HSE06 on r²SCAN geometries gives an O atom (bonded to 1 In and 2 Ga; 3.49 Å from the defect) at an O vacancy holding one H (charge +1; as H on metal; the missing O was bonded to 1 In, 1 Ga and 1 Zn; nearest metals Ga at 1.8 Å, In at 2.1 Å, Zn at 2.3 Å, Ga at 3.1 Å and In at 3.7 Å) in a-InGaZnO (In:Ga:Zn = 3:2:1) (remark: such values missed their lab check; a learned potential made the glass) a ¹⁷O QCC (C_Q) of 3.88 MHz.
LAK on r²SCAN geometries gives an O atom (bonded to 1 In, 1 Ga and 1 Zn at 1.85 to 2.16 Å) in a-InGaZnO (In:Ga:Zn = 2:1:3) (quenched, defect-free, sample ID 5) (remark: such values missed their lab check; a learned potential made the glass) a ¹⁷O QCC (C_Q) of 4.79 MHz.
LAK on r²SCAN geometries gives an O atom (bonded to 4 Zn at 1.94 to 2.03 Å) in amorphous In-Zn oxide (In:Zn = 1:5) (defect-free, quenched sample 3) (remark: such values missed their lab check; a learned potential made the glass) a ¹⁷O QCC (C_Q) of -2.32 MHz.
r²SCAN with semicore states predicts that an O atom (bonded to 3 Ga at 1.81 to 2.00 Å) in indium gallium oxide (amorphous, 1 In per 5 Ga) (quenched, defect-free, sample ID 7) (remark: such values missed their lab check; a learned potential made the glass) has a ¹⁷O QCC (C_Q) of 5.07 MHz.
LAK on r²SCAN geometries predicts that an O atom (bonded to 3 Ga at 1.79 to 1.94 Å) in indium gallium oxide (amorphous, 2 In per 1 Ga) (quenched, defect-free, sample ID 7) (remark: such values missed their lab check; a learned potential made the glass) has a ¹⁷O QCC (C_Q) of 5.08 MHz.
LAK on r²SCAN geometries gives an O atom (bonded to 2 In, 1 Ga and 1 Zn; 2.71 Å from the defect) at an O vacancy holding one H (charge -1; as H on metal; the missing O was bonded to 1 In and 2 Ga; nearest metals Ga at 1.9 Å, Ga at 2.0 Å, In at 2.3 Å, In at 3.0 Å and Zn at 3.5 Å) in amorphous In-Ga-Zn oxide (In:Ga:Zn = 2:1:1) (remark: such values missed their lab check; a learned potential made the glass; it may ionize in a larger cell; metals trap two of the electrons, and in HSE06 such forms are almost never as stable as charge +1) a ¹⁷O QCC (C_Q) of -2.00 MHz.
r2SCAN predicts that an O atom (bonded to 2 In and 2 Zn; 2.71 Å from the defect) at interstitial H (charge -1; as H on metal; nearest metals Zn at 1.6 Å, Zn at 1.6 Å, In at 2.9 Å, In at 2.9 Å and In at 3.2 Å) in indium zinc oxide (amorphous, 1 In per 1 Zn) (remark: such values missed their lab check; a learned potential made the glass; usually not the lowest form at this charge; includes a lasting rearrangement of the glass) has a ¹⁷O QCC (C_Q) of 1.19 MHz and a quadrupolar asymmetry parameter ηQ of 0.48.
r2SCAN predicts that an O atom (bonded to 2 In, 1 Ga and 1 Zn; 3.01 Å from the defect) at interstitial H (charge +1; as a hydroxyl; nearest metals Ga at 2.5 Å, In at 2.6 Å, In at 2.8 Å, In at 2.8 Å and In at 3.1 Å) in a-InGaZnO (In:Ga:Zn = 2:3:1) (remark: such values missed their lab check; a learned potential made the glass) has a ¹⁷O QCC (C_Q) of 2.87 MHz and a quadrupolar asymmetry parameter ηQ of 0.32.
LAK on r²SCAN geometries gives an O atom (bonded to 1 In, 1 Ga and 1 Zn at 1.85 to 2.11 Å) in a-InGaZnO (In:Ga:Zn = 1:2:1) (quenched, defect-free, sample ID 6) (remark: such values missed their lab check; a learned potential made the glass) a ¹⁷O QCC (C_Q) of 4.93 MHz.
r2SCAN predicts that an O atom (bonded to 4 Ga; 3.87 Å from the defect) at an O vacancy (charge +2; the missing O was bonded to 3 Ga; nearest metals Ga at 1.6 Å, Ga at 2.1 Å, Ga at 2.2 Å, Ga at 3.1 Å and Ga at 3.3 Å) in amorphous Ga2O3 (remark: such values missed their lab check; a learned potential made the glass; includes a lasting rearrangement of the glass) has a ¹⁷O QCC (C_Q) of 3.75 MHz and a quadrupolar asymmetry parameter ηQ of 0.51.
HSE06 on r²SCAN geometries gives an O atom (bonded to 2 Ga and 1 Zn; to 2 Ga and 2 Zn without the defect; 3.59 Å from the defect) at an O vacancy with one H 2.5 Å away (charge -1; as H on metal; the missing O was bonded to 2 Ga and 2 Zn; the metals nearest to the vacant site are Zn at 1.6 Å, Ga at 2.1 Å, Ga at 2.2 Å, Zn at 2.4 Å and Ga at 3.6 Å) in gallium zinc oxide (amorphous, 2 Ga per 1 Zn) (remark: such values missed their lab check; a learned potential made the glass; metals trap two of the electrons) a ¹⁷O QCC (C_Q) of -2.67 MHz.
r²SCAN with semicore states predicts that an O atom (bonded to 1 In and 3 Zn at 1.99 to 2.17 Å) in indium zinc oxide (amorphous, 1 In per 2 Zn) (quenched, defect-free, sample ID 7) (remark: such values missed their lab check; a learned potential made the glass; the sign means little, as η is near 1) has a ¹⁷O QCC (C_Q) of -3.13 MHz.
LAK on r²SCAN geometries gives an O atom (bonded to 4 In; 3.72 Å from the defect) at interstitial H (charge -1; as H on metal; nearest metals Ga at 1.6 Å, In at 2.9 Å, In at 3.1 Å, Zn at 3.2 Å and In at 3.3 Å) in amorphous In-Ga-Zn oxide (In:Ga:Zn = 10:1:1) (remark: such values missed their lab check; a learned potential made the glass; the structure isn't a minimum in HSE06; usually not the lowest form at this charge) a ¹⁷O QCC (C_Q) of 2.38 MHz.
LAK on r²SCAN geometries gives an O atom (bonded to 1 In and 3 Zn; 3.17 Å from the defect) at interstitial H (charge -1; as H on metal; nearest metals Zn at 1.7 Å, Zn at 1.9 Å, In at 2.3 Å, Zn at 2.5 Å and Zn at 3.1 Å) in amorphous In-Ga-Zn oxide (In:Ga:Zn = 5:1:6) (remark: such values missed their lab check; a learned potential made the glass; usually not the lowest form at this charge; includes a lasting rearrangement of the glass) a ¹⁷O QCC (C_Q) of -1.67 MHz.
HSE06 on r²SCAN geometries gives an O atom (bonded to 4 Zn; 3.23 Å from the defect) at an O vacancy (charge 0; the missing O was bonded to 4 Zn; nearest metals Zn at 1.5 Å, Zn at 1.7 Å, Zn at 2.4 Å, Zn at 2.9 Å and Zn at 3.0 Å) in gallium zinc oxide (amorphous, 1 Ga per 5 Zn) (remark: such values missed their lab check; a learned potential made the glass; includes a lasting rearrangement of the glass) a ¹⁷O QCC (C_Q) of -1.98 MHz.
LAK on r²SCAN geometries predicts that an O atom (bonded to 1 Ga and 3 Zn; 3.22 Å from the defect) at an O vacancy with one H 2.9 Å away (charge -1; as H on metal; the missing O was bonded to 1 Ga and 3 Zn; the metals nearest to the vacant site are Zn at 1.7 Å, Ga at 1.7 Å, Zn at 1.7 Å, Zn at 2.6 Å and Zn at 2.9 Å) in a-InGaZnO (In:Ga:Zn = 1:3:6) (remark: such values missed their lab check; a learned potential made the glass; metals trap two of the electrons, and in HSE06 such forms are almost never as stable as charge +1) has a ¹⁷O QCC (C_Q) of 2.15 MHz.
LAK on r²SCAN geometries predicts that an O atom (bonded to 4 In at 2.08 to 2.59 Å) in indium zinc oxide (amorphous, 5 In per 1 Zn) (quenched, defect-free, sample ID 5) (remark: such values missed their lab check; a learned potential made the glass) has a ¹⁷O QCC (C_Q) of 1.75 MHz.
LAK on r²SCAN geometries gives an O atom (bonded to 1 Ga and 3 Zn; 2.98 Å from the defect) at an O vacancy holding one H (charge +1; as H on metal; the missing O was bonded to 4 Zn; nearest metals Zn at 1.7 Å, Zn at 1.9 Å, Zn at 2.1 Å, Zn at 2.4 Å and Zn at 3.4 Å) in amorphous Ga-Zn oxide (Ga:Zn = 1:2) (remark: such values missed their lab check; a learned potential made the glass) a ¹⁷O QCC (C_Q) of -2.36 MHz.
LAK on r²SCAN geometries predicts that an O atom (bonded to 1 In, 1 Ga and 1 Zn; 3.17 Å from the defect) at interstitial H (charge +1; as a hydroxyl; nearest metals Zn at 2.4 Å, Zn at 2.5 Å, Zn at 2.5 Å, In at 2.6 Å and In at 3.0 Å) in a-InGaZnO (In:Ga:Zn = 2:1:2) (remark: such values missed their lab check; a learned potential made the glass; includes a lasting rearrangement of the glass) has a ¹⁷O QCC (C_Q) of -4.28 MHz.
r²SCAN with semicore states predicts that an O atom (bonded to 3 In at 2.05 to 2.09 Å) in In2O3 in the amorphous state (quenched, defect-free, sample ID 6) (remark: such values missed their lab check; a learned potential made the glass) has a ¹⁷O QCC (C_Q) of 4.57 MHz.
r²SCAN with semicore states gives an O atom (bonded to 1 In and 2 Ga at 1.85 to 2.09 Å) in indium gallium oxide (amorphous, 1 In per 1 Ga) (quenched, defect-free, sample ID 7) (remark: such values missed their lab check; a learned potential made the glass) a ¹⁷O QCC (C_Q) of 5.70 MHz.
r2SCAN predicts that an O atom (bonded to 3 In and 1 Ga; 3.09 Å from the defect) at an O vacancy (charge 0; the missing O was bonded to 2 In and 1 Ga; nearest metals In at 1.6 Å, Ga at 1.6 Å, In at 2.3 Å, In at 3.2 Å and Ga at 3.5 Å) in indium gallium oxide (amorphous, 3 In per 1 Ga) (remark: such values missed their lab check; a learned potential made the glass; the sign means little, as η is near 1) has a ¹⁷O QCC (C_Q) of -1.42 MHz and a quadrupolar asymmetry parameter ηQ of 0.97.
r²SCAN with semicore states gives an O atom (bonded to 3 In and 1 Zn at 2.08 to 2.36 Å) in indium zinc oxide (amorphous, 2 In per 1 Zn) (quenched, defect-free, sample ID 5) (remark: such values missed their lab check; a learned potential made the glass) a ¹⁷O QCC (C_Q) of 3.17 MHz.
r2SCAN predicts that an O atom (bonded to 1 In, 1 Ga and 1 Zn; 3.76 Å from the defect) at interstitial H (charge -1; as H on metal; nearest metals Zn at 1.6 Å, Ga at 1.7 Å, Zn at 3.0 Å, Ga at 3.2 Å and In at 3.3 Å) in melt-quenched amorphous InGaZnO4 (quench rate 3 K/ps) (remark: such values missed their lab check; a learned potential made the glass; usually not the lowest form at this charge) has a ¹⁷O QCC (C_Q) of 6.38 MHz and a quadrupolar asymmetry parameter ηQ of 0.36.
r2SCAN gives an O atom (bonded to 2 In, 1 Ga and 1 Zn; 2.88 Å from the defect) at an O vacancy holding one H (charge -1; as H on metal; the missing O was bonded to 2 Ga and 1 Zn; nearest metals Ga at 1.5 Å, Ga at 1.5 Å, Zn at 2.1 Å, Zn at 3.5 Å and Zn at 3.6 Å) in a-InGaZnO (In:Ga:Zn = 1:4:1) (remark: such values missed their lab check; a learned potential made the glass; metals trap two of the electrons, and in HSE06 such forms are almost never as stable as charge +1) a ¹⁷O QCC (C_Q) of 1.98 MHz and a quadrupolar asymmetry parameter ηQ of 0.67.
HSE06 on r²SCAN geometries gives an O atom (bonded to 4 In; 2.99 Å from the defect) at an O vacancy holding one H (charge +1; as H on metal; the missing O was bonded to 3 In and 1 Zn; nearest metals In at 2.1 Å, In at 2.2 Å, Zn at 2.2 Å, In at 2.4 Å and Ga at 2.9 Å) in a-InGaZnO (In:Ga:Zn = 3:1:1) (remark: such values missed their lab check; a learned potential made the glass) a ¹⁷O QCC (C_Q) of 3.79 MHz.
r2SCAN predicts that an O atom (bonded to 1 Ga and 2 Zn; 2.07 Å from the defect) at interstitial H (charge +1; as a hydroxyl; nearest metals Ga at 2.4 Å, Zn at 2.5 Å, Ga at 2.7 Å, Zn at 2.8 Å and In at 2.9 Å) in amorphous In-Ga-Zn oxide (In:Ga:Zn = 1:1:2) (remark: such values missed their lab check; a learned potential made the glass) has a ¹⁷O QCC (C_Q) of 3.60 MHz and a quadrupolar asymmetry parameter ηQ of 0.40.
r2SCAN gives an O atom (bonded to 2 In and 1 Zn; 2.62 Å from the defect) at an O vacancy (charge 0; the missing O was bonded to 2 In, 1 Ga and 1 Zn; nearest metals In at 1.7 Å, Ga at 1.8 Å, In at 2.7 Å, Zn at 2.7 Å and Ga at 3.6 Å) in a-InGaZnO (In:Ga:Zn = 3:1:2) (remark: such values missed their lab check; a learned potential made the glass) a ¹⁷O QCC (C_Q) of 4.24 MHz and a quadrupolar asymmetry parameter ηQ of 0.72.
LAK on r²SCAN geometries gives an O atom (bonded to 2 In and 1 Ga at 1.88 to 2.13 Å) in amorphous In-Ga-Zn oxide (In:Ga:Zn = 4:1:1) (defect-free, quenched sample 5) (remark: such values missed their lab check; a learned potential made the glass) a ¹⁷O QCC (C_Q) of 5.04 MHz.
HSE06 on r²SCAN geometries gives an O atom (bonded to 3 Ga; 2.58 Å from the defect) at interstitial H (charge -1; as H on metal; nearest metals Zn at 1.7 Å, Ga at 1.7 Å, Ga at 2.6 Å, Ga at 2.6 Å and Ga at 3.3 Å) in gallium zinc oxide (amorphous, 5 Ga per 1 Zn) (remark: such values missed their lab check; a learned potential made the glass; usually not the lowest form at this charge) a ¹⁷O QCC (C_Q) of 6.77 MHz.
LAK on r²SCAN geometries gives an O atom (bonded to 1 In and 2 Ga at 1.85 to 2.21 Å) in amorphous In-Ga oxide (In:Ga = 1:2) (defect-free, quenched sample 6) (remark: such values missed their lab check; a learned potential made the glass) a ¹⁷O QCC (C_Q) of 4.76 MHz.
r²SCAN with semicore states predicts that an O atom (bonded to 2 Ga and 2 Zn at 1.85 to 2.15 Å) (the higher in coupling of 2 such) in gallium zinc oxide (amorphous, 1 Ga per 1 Zn) (quenched, defect-free, sample ID 3) (remark: such values missed their lab check; a learned potential made the glass) has a ¹⁷O QCC (C_Q) of 2.31 MHz.